Computed values

r2SCAN+rVV10 run on Bi4 N3 P1 Sr12 (Im-3m) (remark: has imaginary modes) finished: min. phonon freq. (imag. as negative) = -18 cm⁻¹, highest phonon frequency ω_max = 439 cm⁻¹, highest Γ-point LO phonon wavenumber = 430 cm⁻¹
DFT (r2SCAN) run on CuAl2O4 spinel (remark: has imaginary modes) finished: min. phonon freq. (imag. as negative) = -166 cm⁻¹